Computed values

Crystal  Case  Method  Remark  Result
gaseous Cr(CO)4(SMe2)  name: tetracarbonyl(dimethyl sulfide)chromium  G0W0@ωB97X-D3(BJ)//ωB97X-D3(BJ)  not checked against measurements  binding energy of occupied level 7 counted down from the HOMO, degenerate levels counted once 13.6 eV; binding energy of occupied level 8 counted down from the HOMO, degenerate levels counted once 13.8 eV; binding energy of occupied level 9 counted down from the HOMO, degenerate levels counted once 14.6 eV; binding energy of occupied level 10 counted down from the HOMO, degenerate levels counted once 15.0 eV; binding energy of occupied level 11 counted down from the HOMO, degenerate levels counted once 15.0 eV; binding energy of occupied level 12 counted down from the HOMO, degenerate levels counted once 15.4 eV
gaseous Ru(dmpd)2  name: bis(2,4-dimethylpentadienyl)ruthenium  G0W0@ωB97X-D3(BJ)//ωB97X-D3(BJ)  not checked against measurements  binding energy of occupied level 7 counted down from the HOMO, degenerate levels counted once 9.8 eV; binding energy of occupied level 8 counted down from the HOMO, degenerate levels counted once 10.7 eV; binding energy of occupied level 9 counted down from the HOMO, degenerate levels counted once 11.6 eV; binding energy of occupied level 10 counted down from the HOMO, degenerate levels counted once 11.9 eV; binding energy of occupied level 11 counted down from the HOMO, degenerate levels counted once 12.7 eV; binding energy of occupied level 12 counted down from the HOMO, degenerate levels counted once 13.1 eV
gaseous ZrF4(AsH3)  name: (arsine)tetrafluorozirconium  G0W0@ωB97X-D3(BJ)//ωB97X-D3(BJ)  not checked against measurements  binding energy of occupied level 7 counted down from the HOMO, degenerate levels counted once 22.0 eV; binding energy of occupied level 8 counted down from the HOMO, degenerate levels counted once 35.0 eV; binding energy of occupied level 9 counted down from the HOMO, degenerate levels counted once 35.9 eV; binding energy of occupied level 10 counted down from the HOMO, degenerate levels counted once 40.0 eV
gaseous AlH(OMe)  name: hydrido(methoxo)aluminium  G0W0@ωB97X-D3(BJ)//ωB97X-D3(BJ)  not checked against measurements  binding energy of occupied level 7 counted down from the HOMO, degenerate levels counted once 16.4 eV; binding energy of occupied level 8 counted down from the HOMO, degenerate levels counted once 22.4 eV; binding energy of occupied level 9 counted down from the HOMO, degenerate levels counted once 30.6 eV
gaseous TiCpH3  name: (cyclopentadienyl)trihydridotitanium  G0W0@ωB97X-D3(BJ)//ωB97X-D3(BJ)  not checked against measurements  binding energy of occupied level 7 counted down from the HOMO, degenerate levels counted once 18.2 eV; binding energy of occupied level 8 counted down from the HOMO, degenerate levels counted once 18.6 eV; binding energy of occupied level 9 counted down from the HOMO, degenerate levels counted once 23.2 eV; binding energy of occupied level 10 counted down from the HOMO, degenerate levels counted once 27.7 eV
gaseous Zr(CH2SiMe3)Cl3  name: trichloro(trimethylsilylmethyl)zirconium  G0W0@ωB97X-D3(BJ)//ωB97X-D3(BJ)  not checked against measurements  binding energy of occupied level 7 counted down from the HOMO, degenerate levels counted once 13.0 eV; binding energy of occupied level 8 counted down from the HOMO, degenerate levels counted once 13.3 eV; binding energy of occupied level 9 counted down from the HOMO, degenerate levels counted once 13.8 eV; binding energy of occupied level 10 counted down from the HOMO, degenerate levels counted once 14.1 eV; binding energy of occupied level 11 counted down from the HOMO, degenerate levels counted once 14.5 eV; binding energy of occupied level 12 counted down from the HOMO, degenerate levels counted once 14.8 eV
gaseous ZrCl4(SMe2)  name: tetrachloro(dimethyl sulfide)zirconium  G0W0@ωB97X-D3(BJ)//ωB97X-D3(BJ)  not checked against measurements  binding energy of occupied level 7 counted down from the HOMO, degenerate levels counted once 13.2 eV; binding energy of occupied level 8 counted down from the HOMO, degenerate levels counted once 13.5 eV; binding energy of occupied level 9 counted down from the HOMO, degenerate levels counted once 13.9 eV; binding energy of occupied level 10 counted down from the HOMO, degenerate levels counted once 15.3 eV; binding energy of occupied level 11 counted down from the HOMO, degenerate levels counted once 15.7 eV; binding energy of occupied level 12 counted down from the HOMO, degenerate levels counted once 16.3 eV
gaseous HfCp(NH2)  name: amido(cyclopentadienyl)hafnium  G0W0@ωB97X-D3(BJ)//ωB97X-D3(BJ)  not checked against measurements; spin-contaminated  binding energy of occupied level 7 counted down from the HOMO, degenerate levels counted once 13.8 eV; binding energy of occupied level 8 counted down from the HOMO, degenerate levels counted once 13.9 eV; binding energy of occupied level 9 counted down from the HOMO, degenerate levels counted once 15.6 eV; binding energy of occupied level 10 counted down from the HOMO, degenerate levels counted once 17.7 eV; binding energy of occupied level 11 counted down from the HOMO, degenerate levels counted once 18.1 eV; binding energy of occupied level 12 counted down from the HOMO, degenerate levels counted once 22.6 eV
gaseous HfCl4(NCMe)  name: (acetonitrile)tetrachlorohafnium  G0W0@ωB97X-D3(BJ)//ωB97X-D3(BJ)  not checked against measurements  binding energy of occupied level 7 counted down from the HOMO, degenerate levels counted once 13.3 eV; binding energy of occupied level 8 counted down from the HOMO, degenerate levels counted once 14.4 eV; binding energy of occupied level 9 counted down from the HOMO, degenerate levels counted once 16.6 eV; binding energy of occupied level 10 counted down from the HOMO, degenerate levels counted once 17.5 eV; binding energy of occupied level 11 counted down from the HOMO, degenerate levels counted once 18.9 eV; binding energy of occupied level 12 counted down from the HOMO, degenerate levels counted once 23.9 eV
gaseous Mo(iPrCp)2  name: bis(isopropylcyclopentadienyl)molybdenum  G0W0@ωB97X-D3(BJ)//ωB97X-D3(BJ)  not checked against measurements  binding energy of occupied level 7 counted down from the HOMO, degenerate levels counted once 9.1 eV; binding energy of occupied level 8 counted down from the HOMO, degenerate levels counted once 9.4 eV; binding energy of occupied level 9 counted down from the HOMO, degenerate levels counted once 9.6 eV; binding energy of occupied level 10 counted down from the HOMO, degenerate levels counted once 11.7 eV; binding energy of occupied level 11 counted down from the HOMO, degenerate levels counted once 11.8 eV; binding energy of occupied level 12 counted down from the HOMO, degenerate levels counted once 12.0 eV
gaseous SeEt2  name: diethylselenium  G0W0@ωB97X-D3(BJ)//ωB97X-D3(BJ)  -  binding energy of occupied level 7 counted down from the HOMO, degenerate levels counted once 14.6 eV; binding energy of occupied level 8 counted down from the HOMO, degenerate levels counted once 15.6 eV; binding energy of occupied level 9 counted down from the HOMO, degenerate levels counted once 16.1 eV; binding energy of occupied level 10 counted down from the HOMO, degenerate levels counted once 18.8 eV
gaseous As(SH)  name: (sulfanyl)arsenic  G0W0@ωB97X-D3(BJ)//ωB97X-D3(BJ)  not checked against measurements  binding energy of occupied level 7 counted down from the HOMO, degenerate levels counted once 14.5 eV; binding energy of occupied level 8 counted down from the HOMO, degenerate levels counted once 17.3 eV; binding energy of occupied level 9 counted down from the HOMO, degenerate levels counted once 18.8 eV; binding energy of occupied level 10 counted down from the HOMO, degenerate levels counted once 23.3 eV
gaseous EtCpH  name: 1-ethylcyclopentadiene  G0W0@ωB97X-D3(BJ)//ωB97X-D3(BJ)  -  binding energy of occupied level 7 counted down from the HOMO, degenerate levels counted once 13.2 eV; binding energy of occupied level 8 counted down from the HOMO, degenerate levels counted once 13.8 eV; binding energy of occupied level 9 counted down from the HOMO, degenerate levels counted once 14.5 eV; binding energy of occupied level 10 counted down from the HOMO, degenerate levels counted once 14.7 eV; binding energy of occupied level 11 counted down from the HOMO, degenerate levels counted once 15.6 eV; binding energy of occupied level 12 counted down from the HOMO, degenerate levels counted once 16.5 eV
gaseous Co(CO)(NO)(py)  name: carbonyl(nitrosyl)(pyridine)cobalt  G0W0@ωB97X-D3(BJ)//ωB97X-D3(BJ)  not checked against measurements; spin-contaminated  binding energy of occupied level 7 counted down from the HOMO, degenerate levels counted once 8.2 eV; binding energy of occupied level 8 counted down from the HOMO, degenerate levels counted once 8.2 eV; binding energy of occupied level 9 counted down from the HOMO, degenerate levels counted once 8.5 eV; binding energy of occupied level 10 counted down from the HOMO, degenerate levels counted once 9.3 eV; binding energy of occupied level 11 counted down from the HOMO, degenerate levels counted once 10.7 eV; binding energy of occupied level 12 counted down from the HOMO, degenerate levels counted once 11.6 eV
gaseous TiCl2(OtBu)  name: (tert-butoxo)dichlorotitanium  G0W0@ωB97X-D3(BJ)//ωB97X-D3(BJ)  not checked against measurements  binding energy of occupied level 7 counted down from the HOMO, degenerate levels counted once 12.5 eV; binding energy of occupied level 8 counted down from the HOMO, degenerate levels counted once 12.8 eV; binding energy of occupied level 9 counted down from the HOMO, degenerate levels counted once 12.9 eV; binding energy of occupied level 10 counted down from the HOMO, degenerate levels counted once 13.3 eV; binding energy of occupied level 11 counted down from the HOMO, degenerate levels counted once 13.7 eV; binding energy of occupied level 12 counted down from the HOMO, degenerate levels counted once 14.0 eV
gaseous Si(OMe)3(StBu)  name: (tert-butanethiolato)trimethoxysilane  G0W0@ωB97X-D3(BJ)//ωB97X-D3(BJ)  -  binding energy of occupied level 7 counted down from the HOMO, degenerate levels counted once 12.1 eV; binding energy of occupied level 8 counted down from the HOMO, degenerate levels counted once 12.1 eV; binding energy of occupied level 9 counted down from the HOMO, degenerate levels counted once 12.7 eV; binding energy of occupied level 10 counted down from the HOMO, degenerate levels counted once 13.1 eV; binding energy of occupied level 11 counted down from the HOMO, degenerate levels counted once 13.9 eV; binding energy of occupied level 12 counted down from the HOMO, degenerate levels counted once 15.1 eV
gaseous SiBr(NMe2)2  name: bromobis(dimethylamido)silicon  G0W0@ωB97X-D3(BJ)//ωB97X-D3(BJ)  not checked against measurements  binding energy of occupied level 7 counted down from the HOMO, degenerate levels counted once 11.0 eV; binding energy of occupied level 8 counted down from the HOMO, degenerate levels counted once 12.1 eV; binding energy of occupied level 9 counted down from the HOMO, degenerate levels counted once 12.4 eV; binding energy of occupied level 10 counted down from the HOMO, degenerate levels counted once 12.6 eV; binding energy of occupied level 11 counted down from the HOMO, degenerate levels counted once 13.3 eV; binding energy of occupied level 12 counted down from the HOMO, degenerate levels counted once 14.1 eV
gaseous SiFCl2  name: dichlorofluorosilyl radical  G0W0@ωB97X-D3(BJ)//ωB97X-D3(BJ)  not checked against measurements  binding energy of occupied level 7 counted down from the HOMO, degenerate levels counted once 14.3 eV; binding energy of occupied level 8 counted down from the HOMO, degenerate levels counted once 14.6 eV; binding energy of occupied level 9 counted down from the HOMO, degenerate levels counted once 16.1 eV; binding energy of occupied level 10 counted down from the HOMO, degenerate levels counted once 16.6 eV; binding energy of occupied level 11 counted down from the HOMO, degenerate levels counted once 16.8 eV; binding energy of occupied level 12 counted down from the HOMO, degenerate levels counted once 19.2 eV
gaseous P(O)H2  name: dihydridooxophosphorus  G0W0@ωB97X-D3(BJ)//ωB97X-D3(BJ)  not checked against measurements  binding energy of occupied level 7 counted down from the HOMO, degenerate levels counted once 14.9 eV; binding energy of occupied level 8 counted down from the HOMO, degenerate levels counted once 15.7 eV; binding energy of occupied level 9 counted down from the HOMO, degenerate levels counted once 20.2 eV; binding energy of occupied level 10 counted down from the HOMO, degenerate levels counted once 20.9 eV; binding energy of occupied level 11 counted down from the HOMO, degenerate levels counted once 30.3 eV; binding energy of occupied level 12 counted down from the HOMO, degenerate levels counted once 31.0 eV
gaseous MoCl3(OiPr)  name: trichloro(isopropoxo)molybdenum  G0W0@ωB97X-D3(BJ)//ωB97X-D3(BJ)  not checked against measurements  binding energy of occupied level 7 counted down from the HOMO, degenerate levels counted once 12.2 eV; binding energy of occupied level 8 counted down from the HOMO, degenerate levels counted once 12.5 eV; binding energy of occupied level 9 counted down from the HOMO, degenerate levels counted once 12.6 eV; binding energy of occupied level 10 counted down from the HOMO, degenerate levels counted once 13.2 eV; binding energy of occupied level 11 counted down from the HOMO, degenerate levels counted once 13.3 eV; binding energy of occupied level 12 counted down from the HOMO, degenerate levels counted once 13.4 eV
gaseous PtBr3  name: platinum tribromide  G0W0@ωB97X-D3(BJ)//ωB97X-D3(BJ)  not checked against measurements  binding energy of occupied level 7 counted down from the HOMO, degenerate levels counted once 10.8 eV; binding energy of occupied level 8 counted down from the HOMO, degenerate levels counted once 11.2 eV; binding energy of occupied level 9 counted down from the HOMO, degenerate levels counted once 11.3 eV; binding energy of occupied level 10 counted down from the HOMO, degenerate levels counted once 11.4 eV; binding energy of occupied level 11 counted down from the HOMO, degenerate levels counted once 11.7 eV; binding energy of occupied level 12 counted down from the HOMO, degenerate levels counted once 12.1 eV
gaseous WO2Me2  name: dimethyldioxotungsten  G0W0@ωB97X-D3(BJ)//ωB97X-D3(BJ)  not checked against measurements  binding energy of occupied level 7 counted down from the HOMO, degenerate levels counted once 14.1 eV; binding energy of occupied level 8 counted down from the HOMO, degenerate levels counted once 14.7 eV; binding energy of occupied level 9 counted down from the HOMO, degenerate levels counted once 15.1 eV; binding energy of occupied level 10 counted down from the HOMO, degenerate levels counted once 22.8 eV; binding energy of occupied level 11 counted down from the HOMO, degenerate levels counted once 28.0 eV
gaseous mmp  name: 1-methoxy-2-methyl-2-propoxyl radical  G0W0@ωB97X-D3(BJ)//ωB97X-D3(BJ)  not checked against measurements  binding energy of occupied level 7 counted down from the HOMO, degenerate levels counted once 12.9 eV; binding energy of occupied level 8 counted down from the HOMO, degenerate levels counted once 13.2 eV; binding energy of occupied level 9 counted down from the HOMO, degenerate levels counted once 13.3 eV; binding energy of occupied level 10 counted down from the HOMO, degenerate levels counted once 13.5 eV; binding energy of occupied level 11 counted down from the HOMO, degenerate levels counted once 13.8 eV; binding energy of occupied level 12 counted down from the HOMO, degenerate levels counted once 14.1 eV
gaseous SbOCl2  name: dichlorooxoantimony  G0W0@ωB97X-D3(BJ)//ωB97X-D3(BJ)  not checked against measurements  binding energy of occupied level 7 counted down from the HOMO, degenerate levels counted once 12.9 eV; binding energy of occupied level 8 counted down from the HOMO, degenerate levels counted once 13.0 eV; binding energy of occupied level 9 counted down from the HOMO, degenerate levels counted once 13.2 eV; binding energy of occupied level 10 counted down from the HOMO, degenerate levels counted once 13.9 eV; binding energy of occupied level 11 counted down from the HOMO, degenerate levels counted once 14.2 eV; binding energy of occupied level 12 counted down from the HOMO, degenerate levels counted once 14.2 eV
gaseous S3  name: trisulfur  G0W0@ωB97X-D3(BJ)//ωB97X-D3(BJ)  not checked against measurements  binding energy of occupied level 7 counted down from the HOMO, degenerate levels counted once 22.6 eV; binding energy of occupied level 8 counted down from the HOMO, degenerate levels counted once 26.7 eV
gaseous AsPhCl2  name: dichloro(phenyl)arsine  G0W0@ωB97X-D3(BJ)//ωB97X-D3(BJ)  -  binding energy of occupied level 7 counted down from the HOMO, degenerate levels counted once 12.7 eV; binding energy of occupied level 8 counted down from the HOMO, degenerate levels counted once 13.0 eV; binding energy of occupied level 9 counted down from the HOMO, degenerate levels counted once 13.1 eV; binding energy of occupied level 10 counted down from the HOMO, degenerate levels counted once 13.9 eV; binding energy of occupied level 11 counted down from the HOMO, degenerate levels counted once 14.3 eV; binding energy of occupied level 12 counted down from the HOMO, degenerate levels counted once 15.0 eV
gaseous CBrI3  name: bromotriiodomethane  G0W0@ωB97X-D3(BJ)//ωB97X-D3(BJ)  -  binding energy of occupied level 7 counted down from the HOMO, degenerate levels counted once 14.4 eV; binding energy of occupied level 8 counted down from the HOMO, degenerate levels counted once 18.4 eV
gaseous IrCl(PF3)2  name: chlorobis(trifluorophosphine)iridium  G0W0@ωB97X-D3(BJ)//ωB97X-D3(BJ)  not checked against measurements  binding energy of occupied level 7 counted down from the HOMO, degenerate levels counted once 13.2 eV; binding energy of occupied level 8 counted down from the HOMO, degenerate levels counted once 14.9 eV; binding energy of occupied level 9 counted down from the HOMO, degenerate levels counted once 15.7 eV; binding energy of occupied level 10 counted down from the HOMO, degenerate levels counted once 16.5 eV; binding energy of occupied level 11 counted down from the HOMO, degenerate levels counted once 17.0 eV; binding energy of occupied level 12 counted down from the HOMO, degenerate levels counted once 18.2 eV
gaseous Mo(MeCp)(NO)  name: (methylcyclopentadienyl)(nitrosyl)molybdenum  G0W0@ωB97X-D3(BJ)//ωB97X-D3(BJ)  not checked against measurements; a ground state's spin is unsure  binding energy of occupied level 7 counted down from the HOMO, degenerate levels counted once 9.5 eV; binding energy of occupied level 8 counted down from the HOMO, degenerate levels counted once 10.0 eV; binding energy of occupied level 9 counted down from the HOMO, degenerate levels counted once 12.8 eV; binding energy of occupied level 10 counted down from the HOMO, degenerate levels counted once 13.1 eV; binding energy of occupied level 11 counted down from the HOMO, degenerate levels counted once 13.1 eV; binding energy of occupied level 12 counted down from the HOMO, degenerate levels counted once 13.9 eV
gaseous RhCp(CO)(py)  name: carbonyl(cyclopentadienyl)(pyridine)rhodium  G0W0@ωB97X-D3(BJ)//ωB97X-D3(BJ)  not checked against measurements  binding energy of occupied level 7 counted down from the HOMO, degenerate levels counted once 10.2 eV; binding energy of occupied level 8 counted down from the HOMO, degenerate levels counted once 11.2 eV; binding energy of occupied level 9 counted down from the HOMO, degenerate levels counted once 11.9 eV; binding energy of occupied level 10 counted down from the HOMO, degenerate levels counted once 12.7 eV; binding energy of occupied level 11 counted down from the HOMO, degenerate levels counted once 13.4 eV; binding energy of occupied level 12 counted down from the HOMO, degenerate levels counted once 14.2 eV
gaseous V(CF3)Cl3  name: trichloro(trifluoromethyl)vanadium  G0W0@ωB97X-D3(BJ)//ωB97X-D3(BJ)  not checked against measurements  binding energy of occupied level 7 counted down from the HOMO, degenerate levels counted once 13.4 eV; binding energy of occupied level 8 counted down from the HOMO, degenerate levels counted once 13.5 eV; binding energy of occupied level 9 counted down from the HOMO, degenerate levels counted once 13.8 eV; binding energy of occupied level 10 counted down from the HOMO, degenerate levels counted once 13.8 eV; binding energy of occupied level 11 counted down from the HOMO, degenerate levels counted once 13.9 eV; binding energy of occupied level 12 counted down from the HOMO, degenerate levels counted once 14.5 eV
gaseous PhPO3H2  name: phenylphosphonic acid  G0W0@ωB97X-D3(BJ)//ωB97X-D3(BJ)  -  binding energy of occupied level 7 counted down from the HOMO, degenerate levels counted once 13.2 eV; binding energy of occupied level 8 counted down from the HOMO, degenerate levels counted once 13.3 eV; binding energy of occupied level 9 counted down from the HOMO, degenerate levels counted once 13.8 eV; binding energy of occupied level 10 counted down from the HOMO, degenerate levels counted once 14.9 eV; binding energy of occupied level 11 counted down from the HOMO, degenerate levels counted once 14.9 eV; binding energy of occupied level 12 counted down from the HOMO, degenerate levels counted once 15.5 eV